Simulation summary

At the WC level, CaInAlGe2 (P3m1) shows a formation energy per atom of -0.33 eV/atom.
According to r2SCAN, HgAl4Sb4S (R3m) has a formation energy per atom of -0.31 eV/atom.
At the PBEsol level, MgHf3O4 (Pm-3m) shows a formation energy per atom of -2.12 eV/atom.
At the AM05 level, Ti3Zn2Si (P4/mmm) (remark: doubtful: it includes the strain energy of another functional's geometry) shows a formation energy per atom of -0.37 eV/atom.
At the HSE06 level, BaMg2Cu2 (I4/mmm) shows a formation energy per atom of -0.04 eV/atom.
At the r2SCAN level, α-ThSi2-type LaSi2 (I41/amd) shows a formation energy per atom of -0.71 eV/atom. When it is measured, the formation enthalpy is -44.4 kcal/mol (298 K).
According to SOGGA11, PtAgCu (I4mm) has a formation energy per atom of -0.04 eV/atom.
At the HSE06 level, InCuOS (R-3m) (remark: doubtful: it includes the strain energy of another functional's geometry) shows a formation energy per atom of -0.82 eV/atom.
According to r²SCAN+D3(BJ)-ATM, rhombohedral lanthanum aluminate has a formation energy per atom of -3.67 eV/atom. Experiment gives it a formation enthalpy of -1801.6 kJ/mol (perovskite, 298 K).
According to HSE06, V3MoSi2 (Cmmm) has a formation energy per atom of -0.42 eV/atom.
At the r²SCAN-L level, LaAuZn2Sn (Imm2) (remark: doubtful: it includes the strain energy of another functional's geometry) shows a formation energy per atom of -0.53 eV/atom.
According to LDA, KSc2F7 (Cmmm) (remark: doubtful: it includes the strain energy of another functional's geometry) has a formation energy per atom of -4.01 eV/atom.
According to LAK, BaRuRhP2 (I-4m2) has a formation energy per atom of -1.09 eV/atom.
According to optB88-vdW, BaPtSi3 (I4mm) has a formation energy per atom of -0.55 eV/atom.
At the PBEsol level, Y2SiS (R-3m) shows a formation energy per atom of -1.47 eV/atom.
According to HSE06, ordered MgSe0.5Te0.5 (P3m1) (remark: doubtful: it includes the strain energy of another functional's geometry) has a formation energy per atom of -1.20 eV/atom.
According to r2SCAN, MgCd2SeTe2 (P3m1) (remark: doubtful: it includes the strain energy of another functional's geometry) has a formation energy per atom of -0.82 eV/atom.
At the PET-MAD-S 1.6 (machine-learned potential) level, NaTl2GaF6 (P-3m1) shows a formation energy per atom of -2.57 eV/atom.
According to r²SCAN+rVV10, KRhTe2 (P-3m1) (remark: doubtful: it includes the strain energy of another functional's geometry) has a formation energy per atom of -0.74 eV/atom.
At the optB88-vdW level, ordered Mg0.2Cd0.8S (R3m) (remark: doubtful: it includes the strain energy of another functional's geometry) shows a formation energy per atom of -0.95 eV/atom.
According to optB88-vdW, Mo3P (Pm-3n) has a formation energy per atom of -0.12 eV/atom.
At the PET-MAD-S 1.6 (machine-learned potential) level, Cd3Hg3Se5Te (P3m1) shows a formation energy per atom of -0.49 eV/atom.
At the SCAN+rVV10 level, BaSr2Ca2O5 (C2/m) (remark: doubtful: it includes the strain energy of another functional's geometry) shows a formation energy per atom of -3.09 eV/atom.
At the r2SCAN level, ordered Fe2As0.5P0.5 (Imma) (remark: not the ground state; doubtful) shows a formation energy per atom of -0.09 eV/atom.
At the revTPSS level, InB4N2As3 (R3m) (remark: doubtful: it includes the strain energy of another functional's geometry) shows a formation energy per atom of 0.16 eV/atom.
At the LDA level, YCu3Si2 (Cmmm) (remark: doubtful: it includes the strain energy of another functional's geometry) shows a formation energy per atom of -0.44 eV/atom.
At the rVV10 level, BiSb3Se4Te2 (R3m) shows a formation energy per atom of -0.21 eV/atom.
At the r2SCAN level, Bi3Sb2Te (P-3m1) shows a formation energy per atom of -0.01 eV/atom.
At the PET-OMAD-S (machine-learned potential) level, In3GaN2As2 (Amm2) shows a formation energy per atom of 0.04 eV/atom.
At the MACE-MPA-0 (machine-learned potential) level, MoRu3RhAl3 (Amm2) shows a formation energy per atom of -0.59 eV/atom.
At the HSE06 level, Sr3Ga2As4 (C2/c) shows a formation energy per atom of -1.00 eV/atom.
According to MACE-MPA-0 (machine-learned potential), AuScO2 (R-3m) has a formation energy per atom of -2.32 eV/atom.